Simulation summary

compound & space group & theory & ρ [g/cm^3] & average nearest-neighbour interatomic distance [Å] & lattice parameter along the a axis [Å] & lattice constant c [Å] & mean bond length between the Bi site and its 8 nearest neighbours [Å] \\
\hline
Bi₂Sr₃ & P3̄m1 & PBEsol & 5.771 & 3.382 & 5.623 & 7.154 & 3.484 \\